{"compound": "CuCoS2", "space_group": "R-3m", "system": "(11-20) surface, 5.0 Å film", "method": "PBEsol", "γ_surf [J/m2]": 0.83}
{"compound": "(10-10) Fr3OI surface", "space_group": "No. 194", "system": "21.1 Å film", "method": "PBEsol", "γ_surf [J/m2]": 0.08}
{"compound": "(100) IrAlO4 surface", "space_group": "No. 65", "system": "12.4 Å film", "method": "PBEsol", "γ_surf [J/m2]": 2.44}
{"compound": "(010) TaPd6Cu5 surface", "space_group": "No. 65", "system": "11.8 Å film", "method": "PBEsol", "γ_surf [J/m2]": 1.75}
{"compound": "(010) potassium nitrite surface", "space_group": "No. 14", "system": "14.3 Å film", "method": "HSEsol", "remark": "doubtful: it includes the strain energy of another functional's geometry", "γ_surf [J/m2]": 0.20}
{"compound": "(11-20) hafnium indium carbide surface", "space_group": "No. 160", "system": "4.9 Å film", "method": "r2SCAN+SOC", "remark": "doubtful: it includes the strain energy of another functional's geometry", "γ_surf [J/m2]": 2.26}
{"compound": "(100) BaAu surface", "space_group": "No. 62", "system": "8.3 Å film", "method": "rMS-RPBEl", "remark": "doubtful: it includes the strain energy of another functional's geometry", "γ_surf [J/m2]": 0.47}
{"compound": "(11-20) Si5C3 surface", "space_group": "No. 156", "system": "4.8 Å film", "method": "PBEsol", "γ_surf [J/m2]": 1.64}
{"compound": "SrMgAg", "space_group": "Pnma", "system": "(001) surface, 8.8 Å film", "method": "PET-MAD-S 1.6 (machine-learned potential)", "γ_surf [J/m2]": 0.68}
{"compound": "(10-11) Ni3Cu2 surface", "space_group": "No. 166", "system": "8.5 Å film", "method": "PET-OMat-S (machine-learned potential)", "γ_surf [J/m2]": 2.08}
{"compound": "(110) Mg2CuAl surface", "space_group": "No. 99", "system": "6.4 Å film", "method": "MACE-MPA-0 (machine-learned potential)", "γ_surf [J/m2]": 0.77}
{"compound": "RhPd3As8", "space_group": "R-3", "system": "(0001) surface, 6.9 Å film", "method": "PBEsol", "remark": "doubtful: the cells may differ in a second way, such as a distortion that only some of them made, so their differences needn't come from the stated change", "γ_surf [J/m2]": 1.33}
{"compound": "(110) BeZnS2 surface", "space_group": "No. 122", "system": "7.2 Å film", "method": "r2SCAN+D3(BJ)", "remark": "doubtful: it includes the strain energy of another functional's geometry", "γ_surf [J/m2]": 0.77}
{"compound": "(100) Sr2Cu2ZnO2Se2 surface", "space_group": "No. 139", "system": "8.1 Å film", "method": "HSE06", "γ_surf [J/m2]": 0.79}
{"compound": "TaIrO4", "space_group": "C2/m", "system": "(100) surface, 5.9 Å film", "method": "r2SCAN+D3(BJ)-ATM", "γ_surf [J/m2]": 1.12}
{"compound": "(100) MgPdAu6 surface", "space_group": "No. 139", "system": "10.0 Å film", "method": "EAM (force field)", "γ_surf [J/m2]": 0.98}